Calculated properties

Task: estimate the PBEsol on HSE06 geometries result for Mo_Si in 4H-carborundum (4H polytype, 0 charge state, spin-1, cubic (k) Si site, roughly C3v symmetry).
Answer: N↑ − N↓ summed over all C atoms 0.29 electrons, N↑ − N↓ summed over all Mo atoms 1.40 electrons and N↑ − N↓ summed over all Si atoms 0.31 electrons

Task: estimate the ωB97X-D3(BJ) result for the gas-phase ligand substitution of RhCl₃ with SiH₃N(CH₃)₂, giving Rh(N(CH₃)₂)Cl₂ and releasing SiH₃Cl (remark: a ground state's spin is unsure).
Answer: new Rh–N bond length in the first product 1.86 Å, first-product Mayer bond order for the newly created Rh–N bond 1.03 and Hirshfeld charge of Rh in the first product 0.41 e

Q: What does LAK on r2SCAN geometries give for an O atom (bonded to 2 In and 1 Ga; 3.54 Å from the defect) at an O vacancy holding two H (charge +2; as one H on metal and a hydroxyl; the missing O was bonded to 1 In and 2 Ga; nearest metals Ga at 1.8 Å, Ga at 1.9 Å, In at 2.5 Å, Ga at 3.2 Å and Ga at 3.6 Å) in amorphous In-Ga-O with In:Ga = 1:5 (remark: such values missed their lab check; a learned potential made the glass)?
A: The ¹⁷O C_Q is 5.67 MHz.

Q: What does DD-PBE0 on HSE06 geometries give for the La_Hf–Y_Hf pair in hafnium(IV) oxide [Pca2₁] (charge -1, spin 1/2, about C1 symmetry, nucleus: Hf with 7 O at 2.03 to 2.27 Å, 2.06 Å from the atom with the most spin) (remark: this charge is never the stable one; the electron may be partly the host's own; the isotropic part lacks core polarization)?
A: The A_iso(¹⁷⁷Hf) is -24.4 MHz and the ¹⁷⁷Hf anisotropic hyperfine parameter b (A∥ = a + 2b) is -0.73 MHz.

Q: What does HSE06 band edges on the r2SCAN+rVV10 line-up give for a zero-bias (short-circuit) capacitor with Ru(0001) contacts on both faces of a P42/nmc ZrO₂(100) layer (8 cation planes thick, clamped to the polar phase's lattice, pseudocubic indices, fourfold axis in the plane along the polar phase's long axis, hcp Ru strained to fit the film, abrupt single-domain model) (remark: this method missed its lab check; the electrode is strained by up to 5.5%; the film's middle turned polar)?
A: The Φ_Bn averaged over both interfaces is 1.96 eV and the mean Schottky barrier for holes at the two interfaces is 3.58 eV.

Q: What does PBEsol give for the band of the symmetric C-H stretch of CH3 bonded to Si (one mode per cell) at the reacting site after the step SiH3CH3(g) → SiH2CH3* + H* (at the two atoms of one dimer (bare Si and bare Si)) on clean (001) surface of Si₀.₂₅Ge₀.₇₅, 2×1-reconstructed (cell area 2.5 nm²) (remark: not checked against measurements; the product may have lower forms; rough, from few k-points)?
A: The infrared intensity per cell, sum of the two in-plane polarizations is 3.8 km/mol.

Task: estimate the RPBE//rev-vdW-DF2 result for Mo((CH3)3CN)2Cl2 adsorbed on Mo(110) precovered with 14.3 Al per nm² (surface cell area 1.75 nm²) (remark: the same calculation in rev-vdW-DF2 missed its lab check on clean surfaces; an adsorbed state may be short-lived; it may split as it lands; the clean surface was searched harder than the layer).
Answer: coverage-induced change in adsorption energy from the clean surface (positive if weaker) 2.25 eV

Task: estimate the harmonic transition-state theory on RPBE//rev-vdW-DF2 result for adsorbed HCHO → adsorbed HCO + adsorbed H on Ru(0001) bearing 3.1 Me-amd ligands per nm² (1.59 nm² cell, Me-amd: N,N'-dimethylacetamidinate) (remark: any barrier to entering the layer is left out).
Answer: common logarithm of the reaction probability per surface collision from the gas phase at 300 °C, layer blocking not included -4.5

Task: estimate the r2SCAN+rVV10 result for the band of the bend of OH bonded to Si (the higher in wavenumber of 2 such; one mode per cell) at the reacting site after the step O-H* + SiMe3(NEt2) → O-SiMe2(NEt2)* + CH4 on α-cristobalite SiO2(101) with 4.9 single silanols per nm² (1.6 nm² cell) (remark: not checked against measurements; the product may have lower forms).
Answer: integrated IR absorption intensity per cell, polarised along the surface normal 59 km/mol

Q: What does HSE06 give for wurtzite-structure GaN containing 12.5 at.% zinc and 12.5 at.% germanium relative to total cations (zero pressure, one Ga₃₆Zn₆Ge₆N₄₈ SQS, single-domain state) (remark: not checked against measurements)?
A: The e33 piezoelectric coefficient is 0.69 C/m2, the e31 piezoelectric coefficient is -0.40 C/m2, the e15 piezoelectric coefficient is -0.28 C/m2 and the e31,f is -0.57 C/m2.

Task: estimate the harmonic transition-state theory on rev-vdW-DF2 result for SiHCl₃(ads) → SiCl₃(ads) + H(ads) on Si-terminated tetragonal MoSi₂(112), CO-precovered at 8.1 nm⁻² (surface cell area 1.24 nm²) (remark: this method missed its lab check on clean surfaces' barriers; the surface itself rearranges; the layer rearranges into a lower form than its reference; an adsorbed state may be short-lived; the layer has a lower arrangement that the search missed; counts from the reactant's rearranged layer; the top may be too high, as its layer is in a higher form than the reactant's; may include a further rebuilding of the surface; only an estimate, as no saddle converged; may be too fast, as any rise to the separated fragments isn't counted).
Answer: log₁₀ of the forward rate constant k_f (s⁻¹) at 200 °C 5.3, log₁₀ of the forward rate constant k_f (s⁻¹) at 300 °C 6.4 and log₁₀ of the forward rate constant k_f (s⁻¹) at 400 °C 7.2

Q: What does HSE06 at r2SCAN's lattice give for the Li_Mg–N_O pair in magnesium monoxide [Fm3̄m] (charge +3, Cs symmetry, local vibrational mode: the highest of 3) (remark: its lab check passed, but had no case like this)?
A: The harmonic vibrational frequency is 1118 1/cm.

Task: estimate the LDA on r2SCAN+rVV10 geometries result for a zero-bias junction of FE HfO₂(001) (Pca2_1) with Ti-terminated TiN(111) on both sides (8 cation planes thick, rock-salt TiN strained to fit the film, abrupt single-domain model, polarization counted from cubic fluorite, with 1/2 O removed and 1/2 F added for each outermost cation at its top interface, polarized toward the top interface) (remark: not checked against measurements; includes any change in the interface's reconstruction).
Answer: energy change from the stoichiometric interface (relative to O2 and F2 at 0 K, uncorrected) 0.62 eV per O replaced

Task: estimate the r2SCAN result for titanium monoaluminide [P4/mmm] (L1₀, constrained uniaxial strain normal to (100), lateral strains zero) (remark: run without spin, though a magnetic state lies lower at the highest stress; past the first instability in r2SCAN).
Answer: true stress at 21% elongation 24.2 GPa, true stress at 24% elongation 24.8 GPa, true stress at 27% elongation 24.9 GPa, true stress at 30% elongation 24.7 GPa and true stress at 33% elongation 24.1 GPa

Task: estimate the r2SCAN+rVV10 result for the reaction N-H* + Sn(NMe2)4 → N-Sn(NMe2)3* + HNMe2 (first ligand exchange) on TiN(111), with a full layer of NH in the places of the next N (0.93 nm² cell) (remark: a structure isn't fully relaxed).
Answer: ΔZPE_ads before reaction 0.01 eV

Q: What does DD-PBE0 on HSE06 geometries give for Ge on Al's site next to Ti on Al's site in wurtzite AlN [P63mc] (charge +1, spin 1/2, about Cs symmetry, nucleus: Ti with 4 N at 1.95 to 2.11 Å, part of the defect and with the most spin) (remark: not checked against measurements)?
A: The nuclear quadrupole coupling constant C_Q of ⁴⁷Ti is -35.9 MHz.

Task: estimate the r2SCAN+rVV10 with PBEsol's Born charges and ε∞ result for Zn/W co-substituted rutile TiO₂ (1 Zn and 1 W per 16 f.u., each replacing one Ti) (lowest-energy configuration found, zero stress, Fmm2, ideal rutile axes a ≤ b, single domain at 0 K, clamped strain) (remark: this method missed its lab check; functionals disagree over twofold along one direction; undoped rutile TiO2 comes out much too soft).
Answer: smallest principal static dielectric constant ε_s,min 285, intermediate principal static dielectric constant 364 and static dielectric constant κ along the highest-permittivity principal axis 399

Q: What does HSE06-D3(BJ)//r2SCAN+rVV10 with a CCSD(T) cluster correction give for the etch step (*N)2(*NH)SiCl + HF(g) + HF(g) → (*N)(*NH)SiClF + *NH + HF(g) (HF breaking the Si-N back bond (to *N), with a second HF as the proton's relay) on β-Si₃N₄(0001) with 6.0 × 10¹⁴ Cl/cm² and 6.0 × 10¹⁴ NH/cm² (1.50 nm² surface cell) (remark: not checked against measurements; a better way to the gas may need less)?
A: The E_des of the gaseous product is 0.19 eV.

Task: estimate the LDA + Landauer transport result for the fcc Rh Σ9 (221)[11̄0] symmetrical tilt grain boundary containing Co (on Rh sites, solute coverage 1.15 atoms/nm²) (remark: the same calculation in r2SCAN missed its lab check on pure metals' clean boundaries; what a magnetic solute adds depends strongly on the functional; may not be converged).
Answer: RA_↑ 0.799 fΩ m² and spin-down areal resistance 0.820 fΩ m²

Task: estimate the HSE06 on r2SCAN geometries result for an O atom (bonded to 1 In and 2 Ga; 2.85 Å from the defect) at interstitial H (charge -1; as H on metal; nearest metals Ga at 1.6 Å, Ga at 2.1 Å, In at 3.1 Å, Ga at 3.3 Å and Ga at 3.4 Å) in In-Ga-Zn oxide (amorphous, 1:4:1 metal atomic ratio) (remark: such values missed their lab check; a learned potential made the glass; usually not the lowest form at this charge; includes a lasting rearrangement of the glass).
Answer: ¹⁷O C_Q 5.53 MHz

Q: What does RPBE on r2SCAN geometries give for an Au atom occupying an Zr site in amorphous ZrB₂ (averaged over sites) (remark: not checked against measurements; a learned potential made the glass; some hops end in hardly any well; some hops differ from the host atom's; only 2 sites gave a value; sites were chosen for an easy hop of the host's atom)?
A: The E_a(vacancy hop) − E_a(Zr self-hop), from barrier difference minus vacancy binding is -0.87 eV.

Q: What does r2SCAN give for O interstitial at the perfect screw dislocation in germanium [Fd3̄m] (Burgers vector 1/2⟨110⟩, line along ⟨110⟩, core structure: glide set, reconstructed with a double period, one defect per 16.1 Å of line)?
A: The O nearest-neighbour distance at the dislocation core (q = 0) is 1.82 Å, the net atomic charge of O at the dislocation core from Löwdin population analysis, charge state 0 is -0.73 e, the distance of the lowest-energy site from the dislocation core centre, charge state 0 is 0.3 Å and the excess Voronoi volume, in the undecorated dislocation core, of the lowest-energy site for defect charge 0 is 3.5 %.

Task: estimate the r2SCAN result for a free-standing (112) slab, 1.09 nm thick, of niobium monophosphide [I4₁md] (10-atomic-layer slab, asymmetric termination, ordered F adsorption on the Nb-terminated top side at a coverage of 3.4 × 10¹⁴ atoms/cm²) (remark: not checked against measurements; magnetic here, unlike the bulk, perhaps spuriously).
Answer: surface binding energy per adsorbed F atom with respect to ½ F₂ (negative if favourable, not ZPE-corrected) -4.92 eV

Q: What does optB86b-vdW on r2SCAN geometries give for Os migration by the vacancy mechanism in RhAl [Pm-3m] (starting from Os on Al's site and a vacancy of Al, whose lowest pair has Os moved to Rh's site) (remark: not checked against measurements; an upper bound; activation energies built on it missed their lab check)?
A: The 3D migration barrier is 2.45 eV and the highest saddle-point energy for solute jumps, relative to the most stable solute–vacancy pair is 2.09 eV.

Task: estimate the HSE06 (partly with r2SCAN force constants) + T-matrix and Boltzmann transport result for Be on Ga's site in β-Ga2O3 [C2/m] (tetrahedral Ga site, charge +1, no free-carrier scattering, 1e20 defects/cm³, axes b < c < a) (remark: the same calculation in r2SCAN missed its lab check on dopants that give free carriers; the defect's scattering is probably a little low).
Answer: a-axis phonon thermal conductivity at 300 K 9.77 W/mK, lattice thermal conductivity along the b axis at 300 K 15.2 W/mK and κ_lat normal to the ab plane at 300 K 13.3 W/mK

Q: What does HSE06 give for an O vacancy near the interface of amorphous ZrO2 on amorphous Al2O3 (5.2 Å into the amorphous Al2O3 from interface 1, total charge 0, reaction: the O vacancy + H2 → 2 H on its cations) (remark: one path at one site in one model; not checked against measurements)?
A: The forward activation energy is 0.55 eV, the E_a,rev is 2.10 eV and the reaction energy ΔE_r (E_FS − E_IS) is -1.55 eV.

Q: What does optB88-vdW//rev-vdW-DF2 give for the reaction NiCpN* → NiN* + (Cp)* on Al-terminated Ni2Al3(10-11) (remark: this method puts whole depositions too far uphill)?
A: The surface reaction energy ΔE, each adsorbate in its own cell is 0.61 eV.

Task: estimate the HSE06 on r2SCAN geometries result for an O atom (bonded to 3 In and 1 Ga; 2.96 Å from the defect) at an O vacancy (charge +2; the missing O was bonded to 2 In and 2 Ga; nearest metals Ga at 2.4 Å, In at 2.5 Å, Ga at 2.6 Å, In at 2.9 Å and In at 3.6 Å) in In-Ga-Zn oxide (amorphous, 2:3:1 metal atomic ratio) (remark: such values missed their lab check; a learned potential made the glass).
Answer: ¹⁷O C_Q 3.48 MHz

Q: What does rev-vdW-DF2 give for Ti on a Si site at the Si-terminated CoSi₂(111)/bilayer graphene coincidence interface (one solute atom in 1.10 nm², cells matched 3:7 at the surfaces, in-plane twist 10.9°, graphene strains 0.1% and 0.1%) (remark: the same calculation in r2SCAN missed its lab check; an idealized interface, with no sites tried inside the graphene)?
A: The Rice-Wang change in work of separation per solute atom, solute on the CoSi₂ fracture surface (negative if embrittling) is 0.01 eV.

Task: estimate the r2SCAN result for a Zn atom (bonded to 4 O; 3.56 Å from the defect) at an O vacancy holding two H (charge 0; as two H on metals; the missing O was bonded to 2 In and 2 Zn; nearest metals In at 2.2 Å, In at 2.2 Å, Zn at 2.4 Å, Zn at 3.1 Å and Zn at 3.1 Å) in In-Ga-Zn oxide (amorphous, 2:1:3 metal atomic ratio) (remark: not checked against measurements; a learned potential made the glass; with the core hole its sign may differ).
Answer: Zn 1s binding energy shift without final-state effects, relative to the Zn average in the defect-free film -0.25 eV and initial-state Zn 1s core-level shift (CLS) from the same atom's binding energy in the pristine structure -0.24 eV

Task: estimate the RPBE on r2SCAN geometries result for Auᵢ in titanium disilicide [Cmcm] (remark: not checked against measurements).
Answer: solution energy of Au relative to bulk Au 3.75 eV

Q: What does B3LYP-D4/C-PCM give for the first transition state in the aqueous oxidation of the Ge-Si bond of Ge(SiH3)(OH)2-SiH3 (a cluster model of SiGe) by H2O2 (no further explicit waters, etchant at 1 mol/L, multistep oxidation; at this point: Ge-O forms and H transfer)?
A: The r(Ge–Si_leaving) is 2.406 Å, the magnitude of the imaginary wavenumber is 185 1/cm, the forming Ge–O bond distance is 2.341 Å and the attack angle relative to the bond to the leaving group is 89 °.